Relaxed structures from a DFT study of N on As's site at the Ga core of the perfect 60° dislocation in GaAs (F-43m)

They can include metastable forms and reference structures, such as a clean host or a free molecule. Learned potentials proposed many of the starting structures, and made any amorphous part.

The defect in the dipole's cell (As287Ga288N), relaxed in r2SCAN:
576
Lattice="18.9511 -19.7375 -0.8986 22.6495 19.7375 0.508 0 0 16.0337" pbc="T T T"
As 24.825 -0.428 -0.246
As 23.026 -3.702 0.008
Ga 18.338 -2.881 -0.004
Ga 25.331 -2.857 0.005
Ga 23.186 -6.164 0.138
As 16.101 -3.757 0.085
As 20.633 -16.861 0.214
Ga 23.017 -16.025 0.209
As 23.187 -13.557 0.237
As 25.609 -10.269 0.229
Ga 20.929 -9.449 0.223
As 20.879 -6.988 0.162
As 27.963 -6.909 0.2
Ga 16.264 -6.2 0.224
As 30.349 -3.421 0.165
Ga 16.106 -16.036 0.273
As 16.271 -13.582 0.333
Ga 25.553 -12.763 0.252
Ga 18.576 -12.741 0.269
As 18.624 -10.284 0.269
Ga 27.955 -9.432 0.268
Ga 30.303 -5.981 0.265
Ga 14.051 -9.496 0.391
As 14.006 -7.069 0.393
Ga 11.646 -3.014 0.419
As 11.139 -0.639 0.384
As 11.762 -10.318 0.517
Ga 32.881 -2.74 0.487
Ga 9.477 -6.366 0.626
As 7.164 -7.041 0.731
As 9.473 -3.984 0.748
As 40.414 -0.436 0.669
As 33.498 -0.323 0.738
Ga 35.901 0.437 0.699
Ga 5.169 -2.856 0.879
As 36.442 2.864 0.85
Ga 34.405 7.003 0.97
As 5.705 -0.439 1.075
Ga 8.133 0.331 1.069
Ga 1.189 0.439 1.052
As 8.821 2.745 1.139
Ga 31.814 3.931 1.089
As 32.073 6.325 1.073
As 11.317 6.005 1.248
Ga 27.576 7.091 1.242
Ga 29.816 10.291 1.172
N 29.92 3.239 1.276
Ga 11.36 3.452 1.264
Ga 13.655 6.925 1.324
As 13.66 9.448 1.271
As 27.526 9.505 1.266
Ga 16.006 10.274 1.347
Ga 25.336 13.583 1.345
Ga 25.449 3.736 1.429
As 18.412 6.154 1.406
As 25.329 6.186 1.358
Ga 20.718 6.983 1.404
As 20.675 9.444 1.377
Ga 22.979 10.281 1.354
As 23.03 12.737 1.383
As 16.066 12.763 1.352
Ga 18.427 13.558 1.397
As 25.504 16.036 1.423
As 14.449 -0.541 1.543
As 16.262 2.837 1.46
As 23.216 2.86 1.508
Ga 18.566 3.688 1.489
As 18.619 16.023 1.46
Ga 20.994 16.863 1.469
As 21.37 -0.438 1.742
As 28.363 -0.204 1.715
Ga 16.679 0.388 1.664
Ga 23.626 0.423 1.72
Ga 30.223 1.358 1.863
As 19.525 -3.713 2.022
As 26.65 -3.586 2.05
Ga 21.801 -2.877 1.98
Ga 14.936 -2.927 2.071
Ga 29.004 -2.667 2.087
Ga 19.524 -16.022 2.227
Ga 22.04 -12.726 2.242
As 22.101 -10.257 2.228
Ga 24.433 -9.433 2.222
As 17.424 -7.01 2.228
As 24.411 -6.949 2.157
Ga 19.702 -6.167 2.157
Ga 26.742 -6.089 2.177
As 17.182 -16.882 2.265
As 19.708 -13.562 2.266
Ga 15.18 -12.719 2.348
As 29.12 -10.314 2.29
Ga 17.484 -9.455 2.277
As 31.479 -6.882 2.299
As 15.199 -10.288 2.378
Ga 12.874 -6.261 2.414
As 12.753 -3.848 2.401
Ga 10.644 -9.516 2.544
Ga 33.856 -6.117 2.452
As 34.009 -3.632 2.506
As 10.618 -7.118 2.602
Ga 36.444 -2.862 2.57
As 36.95 -0.43 2.696
Ga 39.337 0.421 2.685
Ga 32.476 0.814 2.687
Ga 6.076 -6.205 2.761
Ga 8.461 -3.094 2.795
Ga 35.418 3.823 2.839
As 6.158 -3.774 2.859
Ga 28.917 3.878 2.934
As 2.265 -0.418 3.05
As 33.114 3.145 2.963
As 35.536 6.232 2.951
As 9.048 -0.727 3.096
Ga 4.644 0.436 3.078
As 5.198 2.865 3.109
Ga 7.65 3.621 3.138
Ga 31 7.147 3.099
As 7.759 6.114 3.161
As 28.751 6.28 3.195
Ga 10.14 6.892 3.232
As 30.968 9.539 3.157
As 12.672 2.708 3.307
Ga 12.49 10.323 3.254
Ga 26.399 10.303 3.289
As 26.429 12.739 3.335
Ga 13.148 0.236 3.426
As 26.703 2.952 3.378
Ga 14.995 3.638 3.421
As 14.884 6.125 3.353
As 21.892 6.161 3.413
Ga 17.212 6.968 3.397
Ga 24.17 7.008 3.358
As 17.184 9.446 3.361
As 24.118 9.456 3.351
Ga 19.514 10.264 3.381
As 19.575 12.73 3.399
Ga 21.904 13.563 3.397
Ga 24.433 16.885 3.444
As 19.776 2.86 3.521
Ga 22.05 3.706 3.496
As 22.096 16.021 3.463
As 17.904 -0.443 3.716
Ga 20.165 0.413 3.706
Ga 27.067 0.531 3.671
As 24.849 -0.411 3.758
As 23.032 -3.694 4.012
Ga 18.341 -2.877 4.004
Ga 25.338 -2.846 4.009
Ga 23.19 -6.159 4.144
As 16.105 -3.751 4.094
As 20.633 -16.862 4.223
Ga 23.016 -16.024 4.217
As 23.187 -13.556 4.245
As 25.609 -10.268 4.236
Ga 20.929 -9.447 4.229
As 20.882 -6.984 4.168
As 27.963 -6.907 4.206
Ga 16.271 -6.191 4.233
As 30.34 -3.416 4.176
Ga 16.082 -16.035 4.271
As 16.266 -13.58 4.338
Ga 25.552 -12.762 4.259
Ga 18.573 -12.74 4.276
As 18.624 -10.283 4.275
Ga 27.955 -9.431 4.273
Ga 30.302 -5.979 4.266
Ga 14.071 -9.476 4.4
As 14.015 -7.054 4.402
Ga 11.646 -3.016 4.427
As 11.139 -0.641 4.394
As 11.786 -10.283 4.527
Ga 32.854 -2.708 4.488
Ga 9.477 -6.369 4.634
As 7.163 -7.047 4.741
As 40.416 -0.437 4.676
As 33.388 -0.263 4.682
Ga 35.837 0.462 4.68
As 9.473 -3.987 4.756
As 36.403 2.881 4.831
Ga 5.169 -2.857 4.89
Ga 32.132 3.975 5.038
Ga 34.44 7.05 4.981
As 5.705 -0.44 5.085
Ga 8.133 0.331 5.078
Ga 1.19 0.438 5.061
As 8.82 2.745 5.148
As 29.907 3.093 5.069
As 32.129 6.366 5.078
Ga 27.586 7.033 5.238
Ga 29.817 10.285 5.185
Ga 11.361 3.452 5.274
As 11.318 6.005 5.257
Ga 13.656 6.925 5.333
As 13.661 9.448 5.28
As 27.539 9.463 5.26
Ga 25.507 3.751 5.391
As 18.414 6.154 5.416
As 25.326 6.189 5.358
Ga 20.72 6.983 5.413
As 20.675 9.444 5.387
Ga 16.006 10.274 5.356
Ga 22.98 10.279 5.364
As 23.031 12.736 5.393
As 16.066 12.763 5.36
Ga 18.427 13.558 5.406
Ga 25.336 13.584 5.357
As 25.504 16.036 5.434
As 16.262 2.837 5.47
As 23.259 2.869 5.495
Ga 18.565 3.688 5.501
As 18.618 16.023 5.467
Ga 20.993 16.862 5.477
As 14.449 -0.541 5.552
As 21.378 -0.433 5.747
As 28.275 -0.353 5.739
Ga 16.68 0.388 5.673
Ga 23.636 0.428 5.722
As 19.529 -3.711 6.029
Ga 21.805 -2.874 5.986
As 26.61 -3.65 6.06
Ga 14.936 -2.926 6.08
Ga 28.953 -2.761 6.111
Ga 30.259 0.915 6.074
Ga 19.513 -16.023 6.23
Ga 22.034 -12.733 6.25
As 22.092 -10.266 6.236
Ga 24.423 -9.45 6.23
As 17.426 -7.01 6.236
As 24.392 -6.973 6.165
Ga 19.705 -6.166 6.165
Ga 26.719 -6.131 6.187
As 17.167 -16.879 6.265
As 19.702 -13.564 6.273
As 29.119 -10.312 6.296
Ga 17.486 -9.456 6.286
As 31.477 -6.877 6.304
Ga 15.178 -12.726 6.359
As 15.201 -10.291 6.388
Ga 12.873 -6.26 6.424
As 12.753 -3.848 6.41
Ga 33.853 -6.106 6.452
As 34.006 -3.615 6.495
Ga 10.642 -9.517 6.555
As 10.617 -7.119 6.612
Ga 36.441 -2.851 6.571
As 36.923 -0.415 6.672
Ga 39.319 0.425 6.676
Ga 6.077 -6.209 6.77
Ga 8.462 -3.096 6.803
Ga 32.55 0.745 6.807
As 6.159 -3.777 6.868
Ga 35.445 3.796 6.88
As 33.154 3.096 7.015
As 35.536 6.217 6.962
As 9.048 -0.728 7.104
As 2.263 -0.419 7.06
Ga 4.643 0.436 7.087
As 5.194 2.865 7.119
Ga 7.648 3.621 7.147
Ga 28.775 3.885 7.147
Ga 31.004 7.12 7.108
As 7.758 6.115 7.169
As 28.734 6.292 7.236
Ga 10.139 6.893 7.239
As 30.968 9.52 7.165
As 12.676 2.708 7.317
Ga 12.489 10.326 7.26
Ga 26.41 10.282 7.286
As 26.435 12.723 7.338
Ga 13.149 0.236 7.435
As 26.611 2.906 7.423
Ga 15 3.638 7.433
As 14.886 6.125 7.362
As 21.897 6.158 7.42
Ga 17.215 6.967 7.407
Ga 24.176 7.003 7.373
As 17.185 9.446 7.37
As 24.123 9.451 7.359
Ga 19.516 10.264 7.392
As 19.575 12.73 7.409
Ga 21.905 13.562 7.407
As 19.793 2.861 7.523
Ga 22.074 3.703 7.492
As 22.095 16.021 7.472
Ga 24.432 16.882 7.455
As 17.907 -0.442 7.723
Ga 20.169 0.412 7.712
Ga 27.048 0.487 7.7
As 24.827 -0.435 7.771
As 23.019 -3.708 8.022
Ga 18.342 -2.877 8.011
Ga 25.325 -2.87 8.021
As 16.106 -3.75 8.101
As 20.619 -16.859 8.23
Ga 23.008 -16.026 8.225
As 25.605 -10.274 8.245
Ga 20.927 -9.452 8.239
As 20.876 -6.991 8.178
As 27.959 -6.919 8.216
Ga 16.272 -6.191 8.241
Ga 23.183 -6.171 8.154
As 30.337 -3.433 8.19
Ga 16.103 -16.035 8.293
As 23.182 -13.559 8.254
Ga 25.549 -12.766 8.267
Ga 18.574 -12.741 8.286
As 18.622 -10.285 8.286
Ga 27.953 -9.439 8.283
Ga 30.301 -5.99 8.279
As 16.268 -13.581 8.35
Ga 14.071 -9.477 8.408
As 14.015 -7.055 8.41
Ga 11.646 -3.015 8.436
As 11.139 -0.64 8.402
As 11.787 -10.286 8.536
Ga 32.873 -2.736 8.503
Ga 9.477 -6.369 8.644
As 7.165 -7.052 8.75
As 40.4 -0.43 8.676
Ga 35.9 0.448 8.711
As 9.473 -3.986 8.765
As 33.493 -0.315 8.753
Ga 5.169 -2.859 8.896
As 36.439 2.872 8.867
Ga 34.443 7.046 8.989
As 5.705 -0.441 9.092
Ga 8.133 0.33 9.086
Ga 1.179 0.441 9.064
Ga 32.124 3.975 9.055
As 32.131 6.362 9.093
As 8.82 2.744 9.155
As 29.889 3.122 9.193
Ga 29.821 10.277 9.193
Ga 11.361 3.453 9.281
As 11.317 6.005 9.264
Ga 13.655 6.926 9.34
Ga 27.578 7.053 9.268
As 13.66 9.45 9.286
As 27.535 9.475 9.282
Ga 25.469 3.737 9.434
As 18.419 6.153 9.425
As 25.327 6.18 9.374
Ga 20.728 6.978 9.424
As 20.68 9.44 9.395
Ga 16.004 10.279 9.361
Ga 22.986 10.275 9.374
As 23.034 12.732 9.401
As 16.062 12.77 9.363
Ga 18.424 13.564 9.411
Ga 25.342 13.568 9.364
As 25.507 16.026 9.44
As 16.275 2.839 9.48
As 23.233 2.857 9.522
Ga 18.586 3.687 9.511
As 18.614 16.031 9.47
Ga 20.989 16.867 9.483
As 14.451 -0.54 9.56
Ga 16.683 0.388 9.681
Ga 23.626 0.416 9.735
As 21.368 -0.441 9.758
As 28.274 -0.366 9.758
As 19.523 -3.716 10.038
Ga 21.798 -2.882 9.996
As 26.605 -3.66 10.07
Ga 14.937 -2.926 10.088
Ga 28.949 -2.774 10.121
Ga 30.264 0.899 10.055
Ga 19.512 -16.025 10.249
As 22.09 -10.27 10.246
Ga 24.421 -9.455 10.24
As 17.422 -7.013 10.245
As 24.389 -6.978 10.174
Ga 19.7 -6.171 10.175
Ga 26.716 -6.139 10.196
As 17.166 -16.88 10.294
As 19.7 -13.566 10.284
Ga 22.032 -12.736 10.26
As 29.119 -10.317 10.306
Ga 17.482 -9.46 10.296
As 31.477 -6.886 10.316
Ga 15.174 -12.73 10.37
As 15.198 -10.295 10.397
Ga 12.874 -6.262 10.433
As 12.754 -3.848 10.419
Ga 33.854 -6.118 10.466
As 34.011 -3.632 10.517
Ga 10.642 -9.519 10.563
As 10.617 -7.121 10.62
Ga 36.447 -2.858 10.586
As 36.953 -0.426 10.709
Ga 39.336 0.422 10.699
Ga 6.076 -6.209 10.776
Ga 8.461 -3.096 10.812
Ga 32.553 0.729 10.805
As 6.158 -3.777 10.875
Ga 35.437 3.789 10.898
As 33.146 3.084 11.032
As 35.532 6.211 10.973
As 9.047 -0.728 11.113
As 2.26 -0.417 11.06
Ga 4.641 0.436 11.092
As 5.194 2.864 11.123
Ga 31.005 7.113 11.127
Ga 7.648 3.62 11.153
As 7.758 6.113 11.177
Ga 10.139 6.891 11.247
As 30.969 9.514 11.175
As 12.675 2.708 11.323
Ga 28.776 3.892 11.28
As 28.73 6.298 11.266
Ga 12.489 10.32 11.27
Ga 26.414 10.274 11.316
Ga 13.148 0.236 11.442
Ga 14.999 3.638 11.437
As 14.885 6.125 11.368
As 21.902 6.155 11.436
Ga 17.214 6.969 11.412
Ga 24.181 6.998 11.388
As 17.184 9.448 11.374
As 24.125 9.447 11.373
Ga 19.514 10.265 11.396
As 19.574 12.732 11.412
As 26.436 12.717 11.355
Ga 21.904 13.564 11.411
As 19.804 2.862 11.547
As 26.612 2.903 11.454
Ga 22.09 3.7 11.532
As 22.095 16.023 11.475
Ga 24.432 16.884 11.456
As 17.906 -0.443 11.733
Ga 20.167 0.412 11.724
Ga 27.044 0.482 11.715
As 24.823 -0.44 11.78
As 23.016 -3.711 12.031
Ga 18.341 -2.878 12.021
Ga 25.321 -2.875 12.029
As 16.105 -3.752 12.111
As 20.634 -16.863 12.238
Ga 23.016 -16.026 12.233
Ga 20.924 -9.455 12.249
As 20.873 -6.993 12.187
As 27.958 -6.921 12.225
Ga 16.27 -6.193 12.25
Ga 23.18 -6.174 12.163
As 30.336 -3.439 12.198
Ga 16.077 -16.038 12.316
As 23.185 -13.559 12.262
Ga 25.551 -12.766 12.276
Ga 18.57 -12.744 12.297
As 18.619 -10.288 12.296
As 25.606 -10.275 12.254
Ga 27.953 -9.44 12.292
Ga 30.3 -5.994 12.289
As 16.262 -13.584 12.362
Ga 14.067 -9.481 12.417
As 14.014 -7.058 12.419
Ga 11.646 -3.016 12.444
As 11.139 -0.641 12.41
As 11.784 -10.291 12.544
Ga 32.87 -2.739 12.517
Ga 9.476 -6.37 12.652
As 40.419 -0.437 12.69
Ga 35.893 0.451 12.727
As 7.162 -7.049 12.756
As 9.472 -3.987 12.773
As 33.482 -0.315 12.767
Ga 5.168 -2.856 12.903
As 36.398 2.877 12.906
Ga 34.432 7.04 12.998
As 5.703 -0.438 13.098
Ga 8.131 0.332 13.093
Ga 1.191 0.437 13.074
Ga 32.116 3.948 13.083
As 32.124 6.345 13.111
As 8.82 2.745 13.163
Ga 29.815 10.283 13.197
As 29.878 3.131 13.342
Ga 11.361 3.453 13.288
As 11.317 6.005 13.273
Ga 13.655 6.925 13.349
Ga 27.595 7.015 13.314
As 13.66 9.448 13.296
As 27.543 9.451 13.311
As 18.414 6.154 13.431
As 25.332 6.179 13.396
Ga 20.722 6.982 13.43
As 20.675 9.444 13.401
Ga 16.006 10.273 13.37
Ga 22.98 10.279 13.379
As 23.031 12.736 13.406
As 16.066 12.762 13.374
Ga 18.427 13.558 13.42
Ga 25.336 13.583 13.367
As 25.502 16.037 13.446
As 16.264 2.837 13.485
Ga 18.568 3.687 13.515
Ga 25.545 3.744 13.493
As 18.621 16.022 13.481
Ga 20.996 16.863 13.491
As 14.449 -0.542 13.569
As 23.287 2.868 13.561
Ga 16.68 0.387 13.689
Ga 23.63 0.422 13.746
As 21.372 -0.436 13.767
As 28.256 -0.375 13.767
As 19.525 -3.714 14.048
Ga 21.802 -2.878 14.007
As 26.602 -3.661 14.079
Ga 14.935 -2.928 14.097
Ga 28.945 -2.775 14.124
Ga 30.256 0.869 14.055
Ga 24.422 -9.453 14.248
As 24.389 -6.978 14.183
Ga 19.701 -6.17 14.184
Ga 26.715 -6.138 14.204
As 17.184 -16.884 14.291
Ga 19.524 -16.025 14.25
As 19.705 -13.566 14.291
Ga 22.036 -12.735 14.267
As 22.092 -10.269 14.254
As 29.119 -10.314 14.317
Ga 17.479 -9.462 14.306
As 17.422 -7.015 14.255
As 31.479 -6.881 14.327
Ga 15.166 -12.736 14.381
As 15.192 -10.3 14.407
Ga 12.873 -6.262 14.441
As 12.752 -3.849 14.427
Ga 33.857 -6.12 14.474
As 34.019 -3.636 14.524
Ga 10.641 -9.518 14.57
As 10.617 -7.121 14.629
Ga 36.453 -2.862 14.592
As 36.961 -0.431 14.713
Ga 39.343 0.419 14.705
Ga 6.075 -6.204 14.783
Ga 8.461 -3.094 14.819
Ga 32.543 0.714 14.827
As 6.158 -3.773 14.882
Ga 35.37 3.783 14.945
As 35.519 6.202 14.982
As 9.048 -0.726 15.12
As 2.264 -0.417 15.074
Ga 4.644 0.436 15.103
As 5.198 2.865 15.134
As 33.054 3.085 15.113
Ga 30.984 7.137 15.127
Ga 7.65 3.621 15.163
As 7.759 6.114 15.187
As 30.965 9.531 15.179
As 12.673 2.708 15.331
As 28.754 6.232 15.319
Ga 10.139 6.893 15.257
Ga 12.489 10.323 15.28
Ga 26.401 10.302 15.307
Ga 14.996 3.638 15.446
As 14.884 6.125 15.377
As 21.892 6.16 15.44
Ga 17.212 6.968 15.421
Ga 24.172 7.005 15.398
As 17.184 9.446 15.385
As 24.119 9.454 15.377
Ga 19.513 10.265 15.406
As 19.574 12.73 15.423
As 26.429 12.738 15.355
Ga 21.904 13.564 15.421
Ga 13.148 0.237 15.451
As 19.781 2.859 15.543
As 26.717 2.927 15.534
Ga 22.057 3.704 15.519
As 22.096 16.022 15.487
Ga 24.432 16.885 15.467
Ga 28.965 3.807 15.624
As 17.903 -0.446 15.741
Ga 20.164 0.41 15.731
Ga 27.042 0.498 15.734
